Computed values

Calculations on ordered GaP₀.₄As₀.₆(112̄0) [No. 160] (6.0 Å film) with DFT (LDA) (remark: doubtful: it includes the strain energy of another functional's geometry) yield a surface energy σ of 0.89 J m-2.
Calculations on the neutral point defect Vac_As in LiGaAsI [No. 160] (28-atom cell, from the pure elements) with SevenNet-l3i5 (machine-learned potential) yield an E_form of 2.34 eV.
With DFT-PBEsol, we obtain for ordered Sn₀.₂₅Si₀.₇₅ [No. 42] a lattice parameter a of 4.015 Å, a b of 9.613 Å, a unit-cell edge length c of 10.17 Å, a density of 3.436 g/cc, a mean nearest-neighbour distance of 2.413 Å and a shortest distance between non-H atoms of 2.368 Å.
Calculations on TiTaSi₂ [No. 187] with PET-OMAD-S (machine-learned potential) yield an E_form of -0.47 eV per atom.
Calculations on 2H-zinc monoselenide(101̄0) (13.8 Å film) with rev-vdW-DF2 (remark: doubtful: it includes the strain energy of another functional's geometry) yield a surface energy σ of 0.44 J m-2. Measurements on ZnSe (F-43m) find a surface energy of 0.6 J/m² ((110) face, fracture energy, fracture experiments).
With DFT-PBEsol, we obtain for the point defect Ba_K in K₂MnS₂ [No. 72] (12.5% Ba) a lattice parameter a of 6.800 Å, a b of 12.56 Å, a unit-cell edge length c of 6.053 Å, an average distance from the dopant site to its 10 nearest neighbors of 3.363 Å and a relative change in volume per atom of -1.401 %.
Calculations on wolframite-type scandium orthotantalate with DFT-PBEsol yield a cell volume per atom of 11.5 Å³ per atom.
With DFT (LDA), we obtain for a 2D slab of ordered Hf₀.₅Zr₀.₅SSe [No. 8] (2 layers) (remark: doubtful) an ionization energy of 6.10 eV.